Calculated properties

1. triclinic Ga(SO₄)F (P1̄), temperature: 600 K: r2SCAN meta-GGA lattice thermal conductivity κL in the a direction 2.5 W m⁻¹ K⁻¹, κL along b 1.9 W m⁻¹ K⁻¹, κ_lat (c axis) 2.1 W m⁻¹ K⁻¹
2. hexagonal Sb₂Si₃O₉ (P6₃/m), temperature: 300 K: r2SCAN+rVV10 a-axis lattice thermal conductivity of a single 100 nm grain 2.1 W m⁻¹ K⁻¹, single-grain lattice thermal conductivity κl (b axis, 100 nm grain) 2.1 W m⁻¹ K⁻¹, intragranular κ_lat along the c axis (grain size 100 nm) 1.4 W m⁻¹ K⁻¹
3. orthorhombic zirconium iron phosphide ZrFeP (Pnma), Fe 2p core electrons, reference: LaFePO, in space group 129: r2SCAN meta-GGA binding energy EB (EF = 0) 707.26 eV, shift in binding energy 0.46 eV, initial-state shift 0.50 eV, final-state part of the XPS binding energy shift -0.04 eV
4. Cu2ZnSiSe2S2 (C2): r2SCAN meta-GGA elastic tensor component C44 46.8 GPa, elastic tensor component C55 31.8 GPa, elastic tensor component C66 47.9 GPa, elastic tensor component C15 -13.2 GPa, elastic tensor component C25 0.3 GPa, elastic tensor component C35 11.0 GPa
5. tetragonal strontium copper germanide SrCu₂Ge₂ (I4/mmm): r2SCAN meta-GGA wavenumber shift per unit pressure of the highest-lying mode 4.4 cm-1/GPa, Grüneisen parameter γi of the highest-wavenumber mode 1.75, smallest Gruneisen parameter of phonon modes at 50 cm-1 and above 1.65, bulk modulus (K) 80 GPa
6. monoclinic Al₂Si₂O₇ (C2/m), hole carriers: r2SCAN+SOC Seebeck coefficient at 600 K and a carrier concentration of 1e+18 cm⁻³ 850 uV/K, Seebeck coefficient at 600 K and a carrier concentration of 1e+19 cm⁻³ 652 uV/K, Seebeck coefficient at 600 K and a carrier concentration of 1e+20 cm⁻³ 453 uV/K, Seebeck coefficient at 600 K and a carrier concentration of 1e+21 cm⁻³ 256 uV/K
7. tetragonal ordered HgSn₀.₅Si₀.₅As₂ (I4̄), n-type carriers: r2SCAN+SOC (remark: The undoped crystal's own electrons and holes change the coefficient by 10 μV/K or more up to 10¹⁸ per cm³ at 300 K, up to 10¹⁸ at 600 K and up to 10¹⁹ at 900 K, and the second set's often at heavier doping and lower temperature too. Those values hang on the gap, and on giving electrons and holes the same relaxation time. r2SCAN usually makes a gap too narrow) Seebeck coefficient at 900 K and a carrier concentration of 1e+18 cm⁻³ -43 uV/K, Seebeck coefficient at 900 K and a carrier concentration of 1e+19 cm⁻³ -74 uV/K
8. V3AsTe3 (P63/m): r2SCAN meta-GGA one-dimensional rms displacement of V atoms at 0 K 0.043 Å, one-dimensional rms displacement of As atoms at 0 K 0.040 Å, one-dimensional rms displacement of Te atoms at 0 K 0.036 Å
9. cubic nickel scandium oxide Ni₂Sc₂O₇ (Fd3̄m): r2SCAN+U mean αL (100 K) 2.7 ppm/K, mean αL (200 K) 5.7 ppm/K, mean αL (300 K) 7.5 ppm/K, mean αL (400 K) 8.5 ppm/K, mean αL (500 K) 9.0 ppm/K, mean αL (700 K) 9.6 ppm/K
10. tetragonal barium silver mercury oxide BaAg₂Hg₂O₄ (P4/nbm), n-type carriers: HSE06+SOC Seebeck coefficient at 900 K and a carrier concentration of 1e+18 cm⁻³ -494 uV/K, Seebeck coefficient at 900 K and a carrier concentration of 1e+19 cm⁻³ -298 uV/K, Seebeck coefficient at 900 K and a carrier concentration of 1e+20 cm⁻³ -126 uV/K
11. MgHgSe2 (R3m), electrons: r2SCAN+SOC (remark: The undoped crystal's own electrons and holes change the coefficient by 10 μV/K or more up to 10¹⁸ per cm³ at 900 K, and the second set's often at heavier doping and lower temperature too. Those values hang on the gap, and on giving electrons and holes the same relaxation time. r2SCAN usually makes a gap too narrow. HSE06 gives these bands a gap of 1.00 eV) peak τ-scaled power factor σS²/τ at room temperature 1.1 ×10¹⁰ W/(m K² s), peak τ-scaled power factor σS²/τ at 600 K 3.1 ×10¹⁰ W/(m K² s), peak τ-scaled power factor σS²/τ at 900 K 5.7 ×10¹⁰ W/(m K² s)
12. Ag2BeSnS4 (I-42m): r2SCAN meta-GGA average energy of the polar longitudinal-optic modes 37 meV
13. orthorhombic potassium copper oxide K₃Cu₂O₄ (Cmcm), temperature: 300 K: r2SCAN meta-GGA a-axis lattice thermal conductivity of a single 100 nm grain 2.0 W m⁻¹ K⁻¹, single-grain lattice thermal conductivity κl (b axis, 100 nm grain) 1.4 W m⁻¹ K⁻¹, intragranular κ_lat along the c axis (grain size 100 nm) 3.2 W m⁻¹ K⁻¹
14. La2Ti2O7 (C2/m), electrons: r2SCAN+SOC Seebeck coefficient at 900 K and a carrier concentration of 1e+18 cm⁻³ -830 uV/K, Seebeck coefficient at 900 K and a carrier concentration of 1e+19 cm⁻³ -631 uV/K, Seebeck coefficient at 900 K and a carrier concentration of 1e+20 cm⁻³ -433 uV/K, Seebeck coefficient at 900 K and a carrier concentration of 1e+21 cm⁻³ -233 uV/K
15. orthorhombic Ga₂SeS₂ (Imm2), n-type carriers: r2SCAN+SOC peak τ-scaled power factor σS²/τ at room temperature 6.3 ×10¹⁰ W/(m K² s), peak τ-scaled power factor σS²/τ at 600 K 20 ×10¹⁰ W/(m K² s), peak τ-scaled power factor σS²/τ at 900 K 38 ×10¹⁰ W/(m K² s)
16. monoclinic BiMgO(PO₄) (P2₁/c), temperature: 300 K: r2SCAN meta-GGA wavenumber below which modes carry 50% of the heat in a polycrystal with 100 nm grains 52 1/cm, wavenumber below which modes carry 90% of the heat in a polycrystal with 100 nm grains 253 1/cm
17. CrB6H16 (P-1): r2SCAN+rVV10 mean onsite force constant of the chromium atoms 177 N/m, mean onsite force constant of the boron atoms 452 N/m, mean onsite force constant of the hydrogen atoms 144 N/m
18. monoclinic ordered CuGaSe₁.₅S₀.₅ (C2): r2SCAN meta-GGA highest polar LO phonon frequency 349 1/cm
19. monoclinic barium ruthenium oxide Ba₂Ru₃O₁₀ (C2/m): r2SCAN meta-GGA RMS atomic displacement (Ba, a axis, 298 K) 0.090 Å, root mean square displacement (RMSD) of Ba along the crystallographic b axis at 298 K 0.088 Å, rms displacement of Ba along c at 298 K 0.087 Å, RMS atomic displacement (Ru, a axis, 298 K) 0.056 Å, root mean square displacement (RMSD) of Ru along the crystallographic b axis at 298 K 0.067 Å, rms displacement of Ru along c at 298 K 0.064 Å
20. Cs2Pb(NO3)2Cl2 (I41/amd): r2SCAN meta-GGA heat of formation -1.17 eV atom⁻¹
21. double perovskite La₂ZnIrO₆: PBEsol+U optical dielectric constant 7.65, lattice contribution to the permittivity ε_latt 16.5, refractive index 2.77, birefringence 0.248, sub-bandgap reflectance 0.220, electronic part of the polarisability (αel) 20.4 Å³ per formula unit
22. hexagonal titanium chromium phosphide TiCrP (P6̄2m): r2SCAN meta-GGA compressive thermal stress along a per unit temperature rise in a fixed cell at room temperature 5.3 MPa/K, temperature derivative of thermal pressure in the b direction at room temperature 5.3 MPa/K, thermal pressure coefficient along the c axis at room temperature 7.5 MPa/K
23. tetragonal BaMgSbF (P4/nmm), temperature: 600 K: r2SCAN+rVV10 phonon frequency below which 50% of the heat is carried 48 1/cm, phonon frequency below which 90% of the heat is carried 117 1/cm
24. orthorhombic CaFeOSe (Cmc2₁), temperature: 300 K: r2SCAN meta-GGA phonon thermal conductivity 4.6 W m⁻¹ K⁻¹, monoisotopic lattice thermal conductivity 4.7 W m⁻¹ K⁻¹, lattice thermal conductivity κL for 100 nm grains 3.1 W m⁻¹ K⁻¹, lattice contribution to the thermal diffusivity 2.4 mm²/s, heat capacity at constant volume (Cv) 1.95 MJ/(m³ K), mode-heat-capacity-weighted average anharmonic linewidth as a percentage of frequency 1.7
25. Au2(Se2O5)(SeO3)2 (C2/c): r2SCAN meta-GGA (remark: without LO-TO splitting) highest optical phonon frequency at Γ 910 1/cm
26. monoclinic Na₂Mo₃Te₃O₁₆ (C2): HSE06 hybrid DFT optical dielectric constant 3.94, refractive index 1.98, birefringence 0.106, sub-bandgap reflectance 0.109, electronic part of the polarisability (αel) 39.9 Å³ per formula unit
27. monoclinic magnesium beryllium selenide MgBe₂Se₃ (Cc): r2SCAN meta-GGA optical dielectric constant 5.15, lattice contribution to the permittivity ε_latt 2.57, refractive index 2.27, birefringence 0.007, sub-bandgap reflectance 0.151, electronic part of the polarisability (αel) 16.6 Å³ per formula unit
28. rhombohedral Ni₂GaSbO₆ (R3): r2SCAN+U and HSE06 static dielectric constant ε0 11.0
29. tetragonal strontium tin selenide Sr₃SnSe₄ (P4/mmm): r2SCAN+SOC (remark: The undoped crystal's own electrons and holes change the coefficient by 10 μV/K or more up to 10¹⁸ per cm³ at 900 K, and the second set's often at heavier doping and lower temperature too. Those values hang on the gap, and on giving electrons and holes the same relaxation time. r2SCAN usually makes a gap too narrow. HSE06 gives these bands a gap of 0.96 eV) intrinsic Seebeck coefficient at 600 K with DOS scattering 75 uV/K, intrinsic Seebeck coefficient at 900 K with DOS scattering 53 uV/K
30. monoclinic zinc nickel fluoride ZnNiF₅ (C2/c): r2SCAN+U mean onsite force constant of the zinc atoms 164 N/m, mean onsite force constant of the nickel atoms 477 N/m, mean onsite force constant of the fluorine atoms 133 N/m
31. B2 MnNi (Pm-3m): GGA-PBEsol λep (minority spin) 0.43, λtr (minority spin) 0.47
32. Zn2SiTe4 (I-42m): r2SCAN and r2SCAN+rVV10 highest polar LO phonon frequency 366 1/cm